- zinc-blende AlAs (space group F-43m), +2.25% biaxial strain in the (001) plane: revPBE computed VBM–CBM gap 1.28 eV [expt.: unstrained AlAs (zincblende, F-43m): band gap 2.15 eV (298 K)]
- cubic cesium silver antimony bromide: PBE cell volume per atom 36.7 A^3/atom
- IrCu2 (space group No. 164), -4.5% biaxial strain in the (0001) plane: PBE mean density of states in a window of roughly ±0.2 eV centred on EF 0.578 states/eV per atom, strain energy per atom 87.95 meV atom⁻¹, mean in-plane normal stress in the tension-positive convention -26.39 GPa
- MgCd2SSe2 (space group No. 44): PET-OMAD-S (machine-learned potential) Voigt–Reuss–Hill shear modulus 14.51 GPa, Hill-averaged Young's modulus 39.80 GPa
- InScAl2Sb4 (space group No. 25), on the lattice of InGaAl2Sb4: PBEsol mean NN distance 2.669 Å, mean bond length between the Sc site and its 4 nearest neighbours 2.770 Å
- antifluorite Rb2Se (space group Fm-3m), +2.4% biaxial strain in the (110) plane: GW (G₀W₀@PBE) computed VBM–CBM gap 3.15 eV
- Ti2PtPdSi4 (space group No. 6): revPBE computed VBM–CBM gap 0.00 eV
- Pd3Ir3GeSi2 (space group P-6): PBEsol E_form -0.47 eV per atom
- trititanium aluminide (Ti3Al) (space group No. 194): r2SCAN E_form -0.31 eV per atom [expt.: formation enthalpy -23.5 kcal/mol, or -0.255 eV/atom (298 K)]
- cubic perovskite SrFeO3 (space group Pm-3m): PBEsol cell volume per atom 10.9 A^3/atom
- La4O4SSe (space group No. 10), +3.6% biaxial strain in the (001) plane, other dimensions held: PBEsol mean NN distance 2.555 Å, minimum distance from Se to its nearest neighbors 3.127 Å, maximum first-shell bond length around selenium 3.187 Å
- lanthanum titanium trioxide (LaTiO3) (space group No. 156), on the lattice of LaScO3: PBEsol density of states at the Fermi level 0.520 states/eV per atom, spin polarization near EF 95.68 %
- In3NAsSb (space group P3m1), +1.6% biaxial strain in the (0001) plane: PET-MAD-S 1.6 (machine-learned potential) strain energy per atom 3.814 meV atom⁻¹, mean in-plane normal stress in the tension-positive convention 1.488 GPa
- Li2CuAs (space group No. 225), on the lattice of Li2NaAs: LDA mean NN distance 2.715 Å, mean bond length between the Cu site and its 8 nearest neighbours 2.715 Å
- GeSi2 (space group C2/c): PBE minimum distance from Si to its nearest neighbors 2.356 Å, maximum first-shell bond length around silicon 2.438 Å
- W3VS5Se3 (space group P3m1): optB88-vdW magnetization M 0.07 μ_B/atom
- RuCoIr2Si8 (space group No. 10), -3% uniaxial strain along [010]: PBE computed VBM–CBM gap 0.00 eV
- La2AlLuO6 (space group Pm): SevenNet-0 (machine-learned potential) bulk modulus B0 98 GPa
- scandium tantalate (ScTaO4) (space group No. 65): PBE cell volume per atom 12.2 A^3/atom
- PtNi3GeSi3 (space group No. 6): r2SCAN mean density of states in a window of roughly ±0.2 eV centred on EF 0.292 states/eV per atom
- SnSiO4 (space group P2), +2% biaxial strain in the (001) plane: rigid-ion Morse (force field) cell volume per atom 16.7 A^3/atom
- In3AlSbN3 (space group No. 25): PBE mean density of states in a window of roughly ±0.2 eV centred on EF 0.140 states/eV per atom
- BiSbSeTe2, sheet, +4.5% uniaxial strain in its plane, at right angles to a shortest lattice vector, other dimensions held: PW91 reciprocal of the direction-averaged inverse hole effective mass 0.505 m₀
- Zr3Se4Te2 (space group No. 164): PBE mean density of states in a window of roughly ±0.2 eV centred on EF 0.209 states/eV per atom